Calculated properties

[r2SCAN] ordered SnSb0.5As2.5 [Fmm2]: mean As–neighbor distance (6 nearest neighbors) = 2.918 angstrom